Calculated properties

Calculations on orthorhombic AgCu₃ (No. 47) with r2SCAN yield a second-order elastic constant C44 of 85.9 GPa, a second-order elastic constant C55 of 46.0 GPa and a second-order elastic constant C66 of 81.6 GPa. Measurements on NOTa (P21/c) find a band gap of 2.5 eV (approximate value). Calculations on baddeleyite-type NOTa with HSE06 yield a computed E_gap of 3.14 eV. Calculations on MgHfPdPt (F-43m) with r2SCAN yield a L* (CIELAB colour) of 72, a CIE a* of 15, a b* (CIELAB color) of 14 and a chroma (C*_ab) of 20. With r2SCAN, we obtain for monoclinic BaK₂O₄Zn₂ (No. 12) a formation energy per atom of -1.78 eV atom⁻¹.